Calculated properties

1. Nb2ZnBa3O9 (P-3m1, no. 164): HSE06 hybrid DFT calculated least direct gap 4.57 eV
2. Nb4O5 (P42/nmc, no. 137): r2SCAN meta-GGA calculated least direct gap 0.39 eV